Compound; Space group; Case; Method; Remark; Result
Sn4Zn4Te5Se3; Cmm2; -; r²SCAN+rVV10; doubtful: the k-mesh, or the interpolation on it, may be too coarse; "R at 589 nm 46.50 %; RI at 589 nm 3.487; optical extinction coefficient at a wavelength of 589 nm 2.437"
NiCuAl4(10-10); P-3m1; 7.3 Å film; r²SCAN; -; density of states N(E) averaged over approximately E_F ± 0.2 eV 0.393 states/eV per atom
A15 V3Co; -; rhodium dopant on a cobalt site (Rh_Co), 1 in 8; PET-OMat-S (machine-learned potential); -; substitutional energy -0.46 eV
Mg2Zr2Ti; I4/mmm; -; r²SCAN; -; enthalpy of formation -0.02 eV per atom
MnPd11; Immm; nickel dopant on a palladium site (Ni_Pd) (site 2 of 5), 1 in 33; SevenNet-0 (machine-learned potential); not the ground state; substitutional energy 0.15 eV
hexagonal InN; -; silver dopant on an indium site (Ag_In), 1 in 18; PET-OMat-S (machine-learned potential); -; substitutional energy 3.88 eV
CaRuGa2; R-3m; -; HSE; doubtful: it includes the strain energy of another functional's geometry; enthalpy of formation -0.39 eV per atom
LaPd8Ni4; I4/mmm; neutral N interstitial, 26-atom cell; HSE; doubtful: the cells may be in different spin or electronic states, so their differences needn't come from the stated change; "cell spin magnetic moment 7.412 μ_B; maximum atom-resolved spin moment 1.476 μ_B"
TiMoC2(10-10); R-3m; 4.4 Å film; GGA-PBEsol; -; work function 4.40 eV
ScO; R-3m; (11-20) surface, 6.6 Å film; N12; -; work function 2.46 eV
Zr2Co2Sn(101); P4/mbm; 11.9 Å film; HSEsol; -; density of states N(E) averaged over approximately E_F ± 0.2 eV 0.416 states/eV per atom
Ga3Al2As4Sb; Cm; (010) surface, 4.1 Å film; r²SCAN; -; surface energy 0.57 J/m2
Fe2Si; P-62m; -; r²SCAN+rVV10; -; net magnetization 1.43 μ_B/atom
delafossite YCuO2; R-3m; niobium dopant on a copper site (Nb_Cu), 14.3% Nb; GGA-PBEsol; -; cell spin magnetic moment 2 μ_B
NiCu2Al; I4/mmm; germanium dopant on an aluminum site (Ge_Al), 11.1% Ge; r²SCAN; -; "lattice parameter a 3.513 angstrom; length of lattice vector c 7.562 angstrom; ⟨d⟩ from the doped site to its 12 NNs 2.549 angstrom; relative change in volume per atom 0.153 %"
ScPbIO6; P312; neutral I interstitial, 27-atom cell; r²SCAN; -; "cell spin magnetic moment 1 μ_B; maximum atom-resolved spin moment 0.228 μ_B"
HgZn3Se3Te; P3m1; neutral Se vacancy (site 3 of 3), 32-atom cell; r²SCAN; -; "mean radial shift ⟨Δr⟩ of the defect's first neighbours (negative if inward) -0.161 angstrom; maximum change in position of a host atom 0.969 angstrom"
ordered YTe0.5Se0.5(110); P4mm; 14.5 Å film; LDA+SOC; -; surface energy 0.55 J/m2
Zr4CuC2N; R-3m; (11-20) surface, 8.2 Å film; HSE; -; work function 2.96 eV
Nb3WMo2; -; (010)-oriented slab, about 8 Å thick ({100} on the underlying tetragonal axes), with Ta for the outermost Mo; r²SCAN; -; work function 3.80 eV
NiPd3Cu2Sn2; Pmmm; -; optB86b-vdW; -; density of states N(E) averaged over approximately E_F ± 0.4 eV 0.495 states/eV per atom
InGa5As4Sb2; P3m1; neutral gallium vacancy defect (Vac_Ga) (site 2 of 5), 36-atom cell, from the pure elements; GGA-PBEsol; doubtful; formation energy 1.67 eV
CoCuInBi(010); Pmc2_1; 5.5 Å film; GGA-PBEsol; -; surface energy 0.54 J/m2
SrAuZnSi2(100); I-4m2; 6.4 Å film; r²SCAN; -; work function 3.79 eV
Si4AsN3O2; P1; -; HSE06+BSE; -; median photon energy of the optical transitions 7.556 eV
Sr3Pt4Zn4; I-42m; neutral platinum self-interstitial (Pt_i), 33-atom cell, from the pure elements; GGA-PBEsol; -; formation energy 0.03 eV
Ba2AuCu(110); Fm-3m; 11.0 Å film; PET-OMAD-S (machine-learned potential); -; surface energy 0.35 J/m2
CuBS2; I-42d; arsenic dopant on a boron site (As_B), 1 in 10; HSE; doubtful: it includes the strain energy of another functional's geometry; substitutional energy 3.11 eV
Sc2InS; R-3m; -; MVS; -; "density of states N(E) averaged over approximately E_F ± 0.2 eV 0.461 states/eV per atom; avg. Fermi velocity v_F 4.541 10⁵ m/s"
IrCu8(110); I4/mmm; 10.8 Å film; PET-OMAD-S (machine-learned potential); -; surface energy 1.83 J/m2
Cu2HgSiS4; Pmn21; Sn substituting for S (site 1 of 3), 1 in 16; MS-PBEl; doubtful: it includes the strain energy of another functional's geometry; substitutional energy 1.94 eV
ordered Mg2.5Zn0.5Ga2; P4/mmm; -; optPBE-vdW; -; density of states N(E) averaged over approximately E_F ± 0.4 eV 0.365 states/eV per atom